First-principles data

Formula	System	Theory	Remark	Result
In-Ga-Zn oxide (amorphous, 2:1:2 metal atomic ratio)	O atom (neighbours Zn at 2.05 Å (which has 4 O), In at 2.16 Å (5 O), In at 2.32 Å (5 O), In at 2.32 Å (5 O)), defect-free, melt-quenched sample 1, broadened by 1 eV, energy scale aligned to the experimental peak of ZnO	r²SCAN with a full core hole	such values missed their lab check; a learned potential made the glass	E_onset (O K-edge, σ = 0.25 Mb) 530.99 eV; intensity-weighted mean energy of the O K-edge absorption (528–548 eV) 538.29 eV; energy position of peak 1 of 5 in the O K-edge X-ray absorption near-edge structure 532.7 eV; energy of the 2nd of 5 maxima in the oxygen K-edge X-ray absorption spectrum 535.6 eV; E_peak (O K-edge absorption, peak 3 of 5) 538.3 eV; location of the 4th of 5 maxima in the O K-edge absorption cross-section 540.5 eV
isolated Cu⁰–Sb⁰ atom pair	putative electronic ground state	scalar-relativistic r²SCAN	-	highest occupied orbital eigenvalue εH at 0.3 Å -2.88 eV; highest occupied orbital eigenvalue εH at 0.35 Å -2.33 eV; highest occupied orbital eigenvalue εH at 0.4 Å -2.68 eV; highest occupied orbital eigenvalue εH at 0.45 Å -7.29 eV; highest occupied orbital eigenvalue εH at 0.5 Å -7.04 eV; highest occupied orbital eigenvalue εH at 0.6 Å -6.51 eV